Crystal & Space group & System & Theory & Remark & Result \\
\hline
CHf$_3$N$_3$Zr$_3$ & P1, #1 & neutral Hf on the Zr site (next to 2 C and 4 N), 30-atom simulation cell, with respect to the elemental phases & HSE06 & doubtful: it includes the strain energy of another functional's geometry & ΔE$_f$ 0.2 eV \\
AsSc$_5$Se$_5$ & C2/m, #12 & (100) slab, 11.4 Å thick film & mBEEF & doubtful: it includes the strain energy of another functional's geometry & surface energy per unit area 1.2 J m-2 \\
NiCu$_2$Al$_2$ intermetallic & R3m, #160 & - & HSE06 & - & electronic density of states near the Fermi level (within about 0.4 eV) 0.328 states/eV per atom \\
KRb5Br6 & Cm & - & PBEsol & - & E$_{form}$ -1.8 eV/atom \\
Br$_2$Cl$_4$Cs$_2$Te & I4/mmm, #139 & (100) slab, 11.3 Å thick film & r2SCAN & - & ionization potential (IP) 6.5 eV \\
In3Ga2AlAs6 & Pm & Pb substituting for Al, 1 in 4 & SevenNet-l3i5+D3(BJ) (machine-learned potential) & - & energy of substitution 1.3 eV \\
TiNbSe (titanium niobium selenide) & P4/nmm, #129 & 2D sheet, thickness of 2 layers & r2SCAN+D3(BJ) & - & cleavage energy E$_{cl}$ 0.7 J m-2 \\
Nb$_2$CrFeRu$_2$ intermetallic & C2/m, #12 & - & r2SCAN & doubtful & calculated bandgap 0.0 eV \\
Gd2S3-type O$_3$Sc$_2$ & Pnma, #62 & (100) slab, 11.2 Å thick film & HSE06 & - & ionization potential (IP) 7.6 eV \\
ordered Mg$_{0.75}$Cd$_{0.25}$Se & P-43m, #215 & neutral Se vacancy defect, 32-atom simulation cell, with respect to the elemental phases & SevenNet-l3i5 (machine-learned potential) & - & ΔE$_f$ 3.7 eV \\
Nb5Se4 & I4/m & Co substituting for Nb (12-fold site), 1 in 15 & HSE06 & - & energy of substitution 1.0 eV \\
AlGaHgS$_3$Se & P1, #1 & neutral H in an interstitial position, 35-atom simulation cell, with respect to the elemental phases & WC & doubtful: it includes the strain energy of another functional's geometry & ΔE$_f$ 1.2 eV \\